First-principles data

compound, symmetry, functional, result
C24H32Cl2N8O2Pt, P-1, r2SCAN+rVV10, cohesive energy with spin-orbit coupling 4.61 eV/atom
Br1 I1 Pd1, "P21/c, #14", r2SCAN+rVV10, "electrons per atom (filled shells, Pd 4d) 9.0; band centre from the valence band top (filled shells, Pd 4d) -2.14 eV; electrons per atom (filled shells, I 5p) 5.0; band centre from the valence band top (filled shells, I 5p) -2.64 eV; electrons per atom (filled shells, Br 4p) 5.3; band centre from the valence band top (filled shells, Br 4p) -2.78 eV"
In1 Pd4 Sr2 Zn3, "P-4m2, #115", r2SCAN, "electrons per atom (filled shells, Pd 4d) 9.6; band centre from the Fermi level (filled shells, Pd 4d) -3.05 eV; electrons per atom (filled shells, Zn 3d) 10; band centre from the Fermi level (filled shells, Zn 3d) -7.28 eV; electrons per atom (filled shells, In 5s) 1.5; band centre from the Fermi level (filled shells, In 5s) -5.59 eV"
Cu6 Ga4 Sr1, "P-6m2, #187", r2SCAN, reflectance (450 nm) 54 %; reflectance (550 nm) 67 %; reflectance (633 nm) 73 %; reflectance (650 nm) 73 %
Cl6 Cu2 K2 Li1, "C2/m, #12", r2SCAN+U+rVV10, net magnetic moment 0.09 μB/atom
Au4 Ge3 Pd1 Sr2, "P-4m2, #115", r2SCAN, density 9.99 g/cm³
Ho5 In4 Pd2, "Pbam, #55", r2SCAN, elastic constant (C44) 43.0 GPa; elastic constant (C55) 52.2 GPa; elastic constant (C66) 41.9 GPa
Ba4 O10 Pd2 Pt1, "P21/c, #14", r2SCAN + SOC, valence spin splitting 0.00 meV; valence spin splitting coefficient α 0.00 eV Å; conduction spin splitting 0.00 meV; conduction spin splitting coefficient α 0.00 eV Å